Simulation summary

La<sub>2</sub>NiPN (space group P2<sub>1</sub>/m, No. 11) / r2SCAN meta-GGA / interband ε<sub>2</sub> at 3 eV 9.1 / interband ε<sub>2</sub> at 5 eV 7.8